| Compound | Space group | Case | Method | Remark | Result |
|---|---|---|---|---|---|
| RhPt3Sb4 | P2/m | - | r2SCAN meta-GGA | - | main component Vzz of the EFG tensor at Rh -1.44 ×10²¹ V/m² |
| Ag3ClF3 | P-1 | - | r2SCAN shifted to the HSE06 gap | - | real refractive index (589 nm) 1.61 |
| Sr2CaBN3 | P4/mmm | O on N's site, site 1a at 0 0 0, in the growth that favours it most | r2SCAN with HSE06 band edges | further charges may be stable | formation energy E_f of the defect with charge 0 for a Fermi level at the top of the valence band 0.73 eV |
| ScNiSi3 | Cmmm | n-type conduction | r2SCAN with spin–orbit coupling | The undoped crystal's own electrons and holes change the coefficient by 10 μV/K or more up to 10²¹ per cm³ at 300 K, up to 10²¹ at 600 K and up to 10²¹ at 900 K, and the second set's often at heavier doping and lower temperature too. Those values, of which some even have their sign reversed, hang on the overlap, and on giving electrons and holes the same relaxation time | Seebeck coefficient α for a doping density of 1e+18/cm³ at 300 K 2 μV K⁻¹; Seebeck coefficient α for a doping density of 1e+19/cm³ at 300 K 2 μV K⁻¹; Seebeck coefficient α for a doping density of 1e+20/cm³ at 300 K 2 μV K⁻¹; Seebeck coefficient α for a doping density of 1e+21/cm³ at 300 K 4 μV K⁻¹ |
| ordered Sn0.5Si0.5Se2 | P-42c | - | HSE06 with spin–orbit coupling | - | ni at 600 K 4.9e+14 per cm³ |
| Sr3IrZn3 | C2/m | - | r2SCAN meta-GGA | - | main component Vzz of the EFG tensor at Ir -8.65 ×10²¹ V/m²; ηQ(Ir) 0.53; absolute value of the nuclear quadrupole coupling constant of iridium 171 MHz; frequency of the uppermost Ir NQR line 89.2 MHz |
| Ba2Au2P | C2/m | - | r2SCAN+rVV10 | - | ηQ(P) 0.15 |
| rutile stannic oxide | - | Sb dopant on a Sn site, at the allowed chemical potentials that minimize its formation energy | r2SCAN with HSE06 band edges | further charges may be stable | formation energy E_f of the defect with charge 0 for a Fermi level at the top of the valence band 0.03 eV |
| Mg8CuAu2 | C2/m | - | r2SCAN meta-GGA | - | main component Vzz of the EFG tensor at Au -8.06 ×10²¹ V/m²; ηQ(Au) 0.86 |
| ordered SnTe0.2S0.8 | C2/m | n-type conduction | r2SCAN with spin–orbit coupling | The undoped crystal's own electrons and holes change the coefficient by 10 μV/K or more up to 10¹⁹ per cm³ at 300 K, up to 10²⁰ at 600 K and up to 10²⁰ at 900 K, and the second set's often at heavier doping and lower temperature too. Those values, of which some even have their sign reversed, hang on the gap, and on giving electrons and holes the same relaxation time. r2SCAN can close a real gap. HSE06 gives these bands no gap | peak relaxation-time-normalized power factor at 600 K 42 ×10¹⁰ W/(m K² s); peak relaxation-time-normalized power factor at 900 K 71 ×10¹⁰ W/(m K² s) |
| P-43m Cu3VS4(110) on Ia-3 Gd2O3(110) | - | - | r2SCAN+rVV10 | - | work of separation per unit area 0.93 J/m2; dipole-induced potential shift at the interface 3.25 eV |
| AgLaOS(001)/Pb2ZrTiO6(110) [perovskite (100)] interface | - | - | r2SCAN+rVV10 with HSE06 band edges | - | valence-band edge of AgLaOS above that of Pb2ZrTiO6 0.60 eV; conduction-band edge of AgLaOS above that of Pb2ZrTiO6 -0.12 eV |